Rb2LiPdBr6 in R-3m, #166
functional: r²SCAN+rVV10
formation energy per atom: -1.29 eV per atom

In3Sb in Pmmm, #47
functional: r²SCAN+rVV10
per-atom electron population of the occupied In(5s) states: 1.4
centre of gravity of the occupied In 5s states with respect to the Fermi energy: -4.42 eV
per-atom electron population of the occupied In(5p) states: 1.6
centre of gravity of the occupied In 5p states with respect to the Fermi energy: -3.91 eV
per-atom electron population of the occupied Sb(5s) states: 1.7
centre of gravity of the occupied Sb 5s states with respect to the Fermi energy: -8.76 eV

Y3In3ZrSe8 in R-3m, #166
functional: r²SCAN+rVV10
single-crystal elastic constant C11: 78.9 GPa
single-crystal elastic constant C12: 18.9 GPa
single-crystal elastic constant C13: 19.0 GPa
single-crystal elastic constant C33: 61.6 GPa
single-crystal elastic constant C44: 23.7 GPa
single-crystal elastic constant C14: -8.3 GPa

Ca2MgPt3Ge4 in P-4m2, #115
functional: r2SCAN
DOS at the Fermi level (SOC included): 0.44 per eV per atom

Hf2TaAg in P4/mmm, #123
functional: r2SCAN
DOS at the Fermi level (SOC included): 0.66 per eV per atom

K6SrBr8 in Fm-3m, #225
functional: HSE06
theoretical Eg^dir: 5.79 eV
theoretical SOC-corrected band gap: 5.61 eV
theoretical minimum direct band gap with spin-orbit coupling: 5.61 eV

C11H14N2OS in P-1, #2
functional: r²SCAN+rVV10 shifted to the HSE06 gap
zero-frequency electronic refractive index: 1.78
electronic contribution to the dielectric constant: 3.17
index of refraction n for 589 nm light: 1.83
Δn (long-wavelength limit): 0.145
birefringence Δn at 589 nm: 0.159
constringence: 23

Pd2ZrSb in P63/mmc, #194
functional: r2SCAN
compression modulus: 149 GPa

ScMg4Zn7 in P3m1
functional: r2SCAN
volume per atom: 16.9 Å³ per atom

Na2FeN2 in Ibam
functional: r2SCAN
Fe-3d N(EF) per eV per Fe atom: 0.14
N-2p N(EF) per eV per N atom: 0.15

ThB2O5 in C2/c, #15
functional: HSE06
theoretical Eg^dir: 7.02 eV
theoretical SOC-corrected band gap: 6.85 eV
theoretical minimum direct band gap with spin-orbit coupling: 6.85 eV

C18H15N5O in P-1, #2
functional: r²SCAN+rVV10 shifted to the HSE06 gap
direct absorption onset at α = 1 μm⁻¹: 3.40 eV
theoretical absorption edge offset above Eg: 0.05 eV
direct absorption onset at α = 10 μm⁻¹: 3.40 eV
absorption coefficient at 589 nm from direct transitions: 0.00 per μm
photovoltaic efficiency limit of a 0.5 μm film from direct optical transitions: 1.7 %

YbNi4Tl in F-43m, #216
functional: r2SCAN
formation energy per atom: -0.18 eV per atom

Cu2SnTe3 in Imm2, #44
functional: r²SCAN+rVV10
volume per atom: 28.2 Å³ per atom

Yb2ZnOsO6 in C2/m, #12
functional: r2SCAN
shear modulus of elasticity: 46.7 GPa
Young modulus: 128 GPa
Poisson coefficient: 0.37
density: 9.90 g/cm³
K: 158 GPa
universal elastic anisotropy index: 0.68

Ba2Al3Si2 in C2/m
functional: r2SCAN
plasma frequency: 2.93 eV
Fermi-surface rms average of vF: 4.95 ×10⁵ m/s
bulk resistivity × electron mean free path: 30.5 ×10⁻¹⁶ Ω m²
ωp,min: 2.28 eV
max. plasma freq.: 3.88 eV
figure of merit ρλ along the optimal transport axis: 18.5 ×10⁻¹⁶ Ω m²

carlinite (Tl2S)
functional: r²SCAN+rVV10
VB1–VB2 splitting: 0.12 eV

K2CrI4 in I4/mmm, #139
functional: r²SCAN+U+rVV10
Cr-3d N(EF) per eV per Cr atom: 0.41
I-5p N(EF) per eV per I atom: 0.064

SrZnSi in P63/mmc, #194
functional: r2SCAN
optical dielectric constant (real part, 633 nm): 5.8
imaginary part of the dielectric function at 633 nm: 20

TiPt6Cu5 in Cmmm, #65
functional: r2SCAN
Ti-3d N(EF) per eV per Ti atom: 0.43
Pt-5d N(EF) per eV per Pt atom: 0.32
Cu-3d N(EF) per eV per Cu atom: 0.17

CsCl-type CaHg
functional: r2SCAN
single-crystal elastic constant C11: 62.1 GPa
single-crystal elastic constant C12: 32.1 GPa
single-crystal elastic constant C44: 30.7 GPa

CaIn6Bi2 in C2/m, #12
functional: r²SCAN+rVV10
absorptive part of the interband relative permittivity at 3 eV: 10
absorptive part of the interband relative permittivity at 5 eV: 3.5

LaRu2Ga2 in I4/mmm
functional: r2SCAN
principal component of the electric field gradient at the lanthanum site: -13.5 ×10²¹ V/m²
asymmetry parameter of the electric field gradient at La: 0.00
magnitude of e²qQ/h at the La site: 67.1 MHz
highest NQR transition frequency for La: 14.4 MHz
principal component of the electric field gradient at the ruthenium site: 9.13 ×10²¹ V/m²
asymmetry parameter of the electric field gradient at Ru: 0.00

MgSbS2Cl in C2/m, #12
functional: r²SCAN+rVV10
bulk/shear modulus ratio: 1.50
speed of sound (longitudinal): 4.52 km s⁻¹
transverse acoustic velocity: 2.68 km s⁻¹
average sound velocity: 2.97 km s⁻¹
Debye temperature θD: 314 K
minimum phonon thermal conductivity: 0.69 W m-1 K-1